Q: What does r²SCAN ΔSCF give for the H-Ta pair (H<sub>i</sub>–Ta<sub>W</sub>) in 2H-Se<sub>2</sub>W [P6<sub>3</sub>/mmc, hexagonal] (2H polytype, at the measured lattice, charge 0, atom: Se with 2 W at 2.54 Å and 1 Ta at 2.55 Å, 2.5 Å from the defect) (remark: such values missed their lab check, which had only other elements)?
A: The core-level Se 3d binding-energy shift (relative to the perfect crystal) is -0.22 eV, the initial-state part of the Se 3d shift (relative to the perfect crystal) is -0.24 eV and the final-state (screening) part of the Se 3d shift (relative to the perfect crystal) is 0.02 eV.

Task: estimate the PBEsol ΔSCF on r²SCAN geometries result for the Se-Pt pair (Se<sub>Si</sub>–Pt<sub>Si</sub>) in diamond cubic Si [Fd-3m, cubic] (charge +2, atom: Se with 3 Si at 2.44 to 2.46 Å and 1 Pt at 2.52 Å, part of the defect) (remark: such values missed their lab check, which had only other elements; one k-point can split like atoms by about 0.3 eV; less sure, as charge may have moved towards the hole).
Answer: core-level Se 3d binding-energy shift (relative to Se on Si's site at charge 0) 0.86 eV

Task: estimate the PBEsol ΔSCF on r²SCAN geometries result for an Au substitutional on Zn (Au<sub>Zn</sub>) in zinc-blende SeZn (charge -1, atom: Se with 3 Zn at 2.41 Å and 1 Au at 2.58 Å, 2.6 Å from the defect) (remark: such values missed their lab check, which had only other elements).
Answer: core-level Se 3d binding-energy shift (relative to the perfect crystal) -0.62 eV